Calculated properties

PBEsol+DMFT gives the Ru1 Ti3(1 1 0) surface (space group Fm-3m) (8.8 Å thick film) a theoretical electronic band gap of 0.0 eV. r2SCAN+SOC gives Al1 Hf2 Nb1 (space group Cmcm) a theoretical electronic band gap of 0.0 eV.